dangling bond on an As atom back-bonded to one As, one Ga and one In, near the interface between Al2O3 and In0.5Ga0.5As(001) terminated by As, 1.4 Å into the In0.5Ga0.5As from interface 2, the lower As-terminated (001) face of In0.5Ga0.5As against Al2O3, total charge 0, reaction: among the atoms of As• + HCl, a step that breaks As-H and forms As-H | r2SCAN+rVV10 (remark: one path at one site in one model; not checked against measurements) | ΔE = E_final − E_initial -0.12 eV
oxygen vacancy near the a-HfO2/a-InGaZn4O7 interface, 0.2 Å into the amorphous HfO2 from interface 1, total charge 0, reaction: the O vacancy + H2 → 2 H on its cations | r2SCAN+rVV10 (remark: one path at one site in one model; not checked against measurements) | ΔE = E_final − E_initial -1.50 eV
regular Zn-O bond near the a-Al2O3/a-InGa3Zn2O8 interface, 0.5 Å into the amorphous InGa3Zn2O8 from interface 2, total charge 0, reaction: among the atoms of Zn-O + H2O, a step that breaks O-Al, Al-O and O-H and forms In-O, O-Al and O-H | r2SCAN+rVV10 (remark: one path at one site in one model; not checked against measurements) | ΔE = E_final − E_initial 0.22 eV
N_2O≡Si dangling bond near the Si(001)/Si2N2O interface, 3.5 Å into the amorphous Si2N2O from interface 1, total charge 0, reaction: Si• + HCl → Si-Cl + H | HSE06 (remark: one path at one site in one model; an end point may not be fully relaxed; the path dips below its start; the products have a lower arrangement; not checked against measurements) | ΔE = E_final − E_initial 0.14 eV
normal Si-O bond near the amorphous SiO2/amorphous InGaZnO4 interface (model 2), 0.8 Å into the amorphous SiO2 from interface 2, total charge 0, reaction: Si-O + H2O → Si-OH + H-O | HSE06 (remark: one path at one site in one model; an end point may not be fully relaxed; the path dips below its end; not checked against measurements) | ΔE = E_final − E_initial 0.87 eV
unsaturated Si bond (backing atoms Ge, Ge, O) in the vicinity of the boundary between HfO2/SiO2 and Si0.75Ge0.25(001) constrained to the Si in-plane lattice parameter, 0.4 Å into the Si0.75Ge0.25 from interface 4, the lower (001) face of Si0.75Ge0.25 against SiO2, total charge 0, reaction: among the atoms of Si-Cl + H2O, a step that breaks Si-Cl and forms Si-O, Hf-Cl and Cl-H | HSE06 (remark: one path at one site in one model; the reactants have a lower arrangement; not checked against measurements) | ΔE = E_final − E_initial -1.05 eV
As dangling bond (backed by two Ga and one As) near the interface of Al2O3 on As-terminated GaAs(001), 1.6 Å into the GaAs from interface 2, the lower As-terminated (001) face of GaAs against Al2O3, total charge 0, reaction: As-H → bare As + H in a nearby bond | HISS (remark: one path at one site in one model; the bonds that change differ from those named; not checked against measurements) | ΔE = E_final − E_initial -0.49 eV
Ge dangling bond with two Ge and one O back bonds near the Ge(001)/Al2O3 interface, 0.3 Å into the Ge from interface 2, the lower (001) face of Ge against Al2O3, total charge +1, reaction: Ge-H → bare Ge + H in a nearby bond | HISS (remark: one path at one site in one model; a carrier stays in the bands, so the reacting atoms have another charge; not checked against measurements) | ΔE = E_final − E_initial 1.73 eV
dangling bond of Si3≡Si• type near the Si(001)/Al2O3 interface, 0.5 Å into the Si from interface 2, the lower (001) face of Si against Al2O3, total charge 0, reaction: Si• + HF → Si-F + H | r2SCAN+rVV10 (remark: one path at one site in one model; the released atom ends up bonded, not free; an end point may not be fully relaxed; the path dips below its end; the products have a lower arrangement; not checked against measurements) | ΔE = E_final − E_initial -0.18 eV
N dangling bond with three Ga back bonds close to the interface of Al2O3 on (0001) Al0.25Ga0.75N, 1.0 Å into the Al0.25Ga0.75N from interface 2, the N face, (000-1), of Al0.25Ga0.75N against Al2O3, total charge 0, reaction: N• + H2 → N-H + H | HISS (remark: one path at one site in one model; not checked against measurements) | ΔE = E_final − E_initial -0.50 eV
near-interface regular oxygen atom, a-HfO2 on a-InGaZnO4, 5.6 Å into the amorphous HfO2 from interface 2, total charge +1, reaction: among the atoms of O-H, a step that breaks O-H and forms Zn-O, Hf-O, Hf-H and O-H | r2SCAN (remark: one path at one site in one model; not checked against measurements) | ΔE = E_final − E_initial -0.43 eV
regular Al-O bond near the interface of Al2O3 on GaN(0001), 1.6 Å into the amorphous Al2O3 from interface 1, the Ga face, (0001), of GaN against Al2O3, total charge 0, reaction: among the atoms of Al-O + HF, a step that breaks O-Al, Al-O and O-Al and forms Ga-O, O-Al, O-Al, O-Al, Al-O and Al-F | RPBE (remark: one path at one site in one model; not checked against measurements) | ΔE = E_final − E_initial -0.15 eV
an O vacancy near the interface of HfO2/SiO2 on Si(001), 2.6 Å into the amorphous SiO2 from interface 1, the upper (001) face of Si against SiO2, total charge 0, reaction: among the atoms of Si-Si + HF, a step that breaks F-H and forms Hf-O, O-Hf, Si-H and Si-F | RPBE (remark: one path at one site in one model; the reactants have a lower arrangement; not checked against measurements) | ΔE = E_final − E_initial -3.52 eV
dangling bond of Ge3≡Ge• type near the Ge(001)/HfO2 interface, 0.7 Å into the Ge from interface 2, the lower (001) face of Ge against HfO2, total charge 0, reaction: Ge• + H2 → Ge-H + H | LC-ωPBE (remark: one path at one site in one model; the released atom ends up bonded, not free; an end point may not be fully relaxed; may include a change elsewhere in the stack; the path dips below its start; not checked against measurements) | ΔE = E_final − E_initial 0.08 eV
Si dangling bond with mixed back-bonding (two C, one N) near nitrided-SiO2-covered 4H-SiC(11-20), 0.6 Å into the 4H-SiC from interface 1, total charge 0, reaction: Si• + H2 → Si-H + H | RPBE (remark: one path at one site in one model; the same calculation in HSE06 missed its lab check) | ΔE = E_final − E_initial 0.67 eV
Si DB backed by three O atoms near the Si0.75Ge0.25(110)/SiO2 interface, Si0.75Ge0.25 strained to Si, 4.3 Å into the amorphous SiO2 from interface 2, total charge 0, reaction: Si• + H2 → Si-H + H | HISS (remark: one path at one site in one model; the reactants have a lower arrangement; the products have a lower arrangement; the same calculation in HSE06 missed its lab check) | ΔE = E_final − E_initial 0.09 eV
regular Si-O bond near the a-HfO2/a-SiO2 interface, 1.3 Å into the amorphous SiO2 from interface 1, total charge 0, reaction: Si-O + HF → Si-F + H-O | r2SCAN+rVV10 (remark: one path at one site in one model; an end point may not be fully relaxed; the path dips below its start; not checked against measurements) | ΔE = E_final − E_initial 1.17 eV
a Si dangling bond (backed by two O and one Si) near the interface of SiO2 on Si(001) (model 2), 0.9 Å into the amorphous SiO2 from interface 1, total charge 0, reaction: Si-H → bare Si + H in a nearby bond | HSE06 (remark: one path at one site in one model; this method missed its lab check) | ΔE = E_final − E_initial 2.65 eV
near-interface V_S, amorphous Al2O3 on 1L MoS2, 1.5 Å into the monolayer MoS2 from interface 1, total charge 0, reaction: the S vacancy + H2 → 2 H on its cations | HISS (remark: one path at one site in one model; not checked against measurements) | ΔE = E_final − E_initial -0.52 eV
near-interface Ga dangling bond with three N back-bonds at SiO2 on both polar faces of Al0.25Ga0.75N, 0.6 Å into the Al0.25Ga0.75N from interface 1, the metal face, (0001), of Al0.25Ga0.75N against SiO2, total charge 0, reaction: Ga• + HF → Ga-F + H | r2SCAN+rVV10 (remark: one path at one site in one model; the released atom ends up bonded, not free; an end point may not be fully relaxed; the path dips below its end; not checked against measurements) | ΔE = E_final − E_initial -1.07 eV
regular Al-O bond near the interface of amorphous Al2O3 on β-Ga2O3(-201), 1.7 Å into the amorphous Al2O3 from interface 1, total charge 0, reaction: among the atoms of Al-O + H2, a step that breaks Al-O and forms Al-H | r2SCAN (remark: one path at one site in one model; an end point may not be fully relaxed; the path dips below its start; not checked against measurements) | ΔE = E_final − E_initial -0.19 eV
an O vacancy near the interface of amorphous HfO2 on amorphous InGa3Zn2O8, 0.2 Å into the amorphous HfO2 from interface 1, total charge +2, reaction: H in the O vacancy + H on a nearby anion → the vacancy + H2 | HISS (remark: one path at one site in one model; an end point may not be fully relaxed; the reactants have a lower arrangement; the products have a lower arrangement; not checked against measurements) | ΔE = E_final − E_initial -0.22 eV
N dangling bond with three Ga back bonds close to the interface of Al2SiO5 on (0001) GaN, 1.1 Å into the GaN from interface 2, the N face, (000-1), of GaN against Al2SiO5, total charge 0, reaction: N• + H2 → N-H + H | HSE06 (remark: one path at one site in one model; the start was held apart, and is no minimum; the released atom ends up bonded, not free; not checked against measurements) | ΔE = E_final − E_initial -0.97 eV
near-interface N dangling bond back-bonded to two Si for Si3N4 on Si(001), 0.0 Å into the Si from interface 2, total charge +1, reaction: among the atoms of N-H + H in a bond of the channel, a step that breaks Si-H and Si-H and forms Si-Si and N-H | HISS (remark: one path at one site in one model; the reactants have a lower arrangement; the same calculation in HSE06 missed its lab check) | ΔE = E_final − E_initial -1.85 eV
oxygen vacancy near the a-ZrO2/a-Al2O3 interface, 0.1 Å into the amorphous Al2O3 from interface 1, total charge 0, reaction: the O vacancy + H2 → 2 H on its cations | r2SCAN (remark: one path at one site in one model; the start was held apart, and is no minimum; the H2 is bound to the site; not checked against measurements) | ΔE = E_final − E_initial -1.38 eV
an O vacancy near the interface of Si4O5N2 on Si(001), 4.7 Å into the amorphous Si4O5N2 from interface 1, total charge 0, reaction: among the atoms of Si-Si + H2O, a step that breaks O-H and forms Si-H | HSE06 (remark: one path at one site in one model; may include a change elsewhere in the stack; not checked against measurements) | ΔE = E_final − E_initial -3.32 eV
near-interface C dangling bond backed by three Si, Al2O3 on 4H-SiC(0001), 1.0 Å into the 4H-SiC from interface 2, the C face, (000-1), of 4H-SiC against Al2O3, total charge 0, reaction: among the atoms of C• + H2, a step that breaks C-H and Al-H and forms C-H, Al-H and Al-H | r2SCAN+rVV10 (remark: one path at one site in one model; an end point may not be fully relaxed; the path dips below its start; the same calculation in HSE06 missed its lab check) | ΔE = E_final − E_initial -0.65 eV
Si2=N• dangling bond near the Si3N4/polar Al0.25Ga0.75N interfaces, 3.3 Å into the amorphous Si3N4 from interface 2, the N face, (000-1), of Al0.25Ga0.75N against Si3N4, total charge 0, reaction: N• + H2 → N-H + H | r2SCAN+rVV10 (remark: one path at one site in one model; the released atom ends up bonded, not free; the reactants have a lower arrangement; not checked against measurements) | ΔE = E_final − E_initial -1.30 eV
regular Al-O bond near the a-HfO2/a-Al2O3 interface, 0.3 Å into the amorphous Al2O3 from interface 2, total charge 0, reaction: among the atoms of Al-O + H2, a step that breaks H-H and forms Hf-H, Hf-H and O-H | r2SCAN (remark: one path at one site in one model; not checked against measurements) | ΔE = E_final − E_initial 0.98 eV
regular O atom near the interface of amorphous Al2O3 on bixbyite In2O3(001), 1.9 Å into the amorphous Al2O3 from interface 1, total charge +1, reaction: O-H → H on another O, sought towards the channel's middle | HSE06 (remark: one path at one site in one model; the reactants have a lower arrangement; the products have a lower arrangement; not checked against measurements) | ΔE = E_final − E_initial -0.28 eV
Ga dangling bond back-bonded to three As atoms near the HfO2/GaAs(110) interface, 1.0 Å into the GaAs from interface 2, the lower (110) face of GaAs against HfO2, total charge 0, reaction: Ga• + HF → Ga-F + H | RPBE (remark: one path at one site in one model; the released atom ends up bonded, not free; not checked against measurements) | ΔE = E_final − E_initial -0.57 eV
near-interface Si dangling bond with three N back-bonds at Si3N4 on both polar faces of GaN, 5.1 Å into the amorphous Si3N4 from interface 2, the N face, (000-1), of GaN against Si3N4, total charge 0, reaction: among the atoms of Si-H + NH3, a step that breaks Si-H, Si-H and N-H and forms Si-H, Si-H and H-N | HISS (remark: one path at one site in one model; not checked against measurements) | ΔE = E_final − E_initial 0.00 eV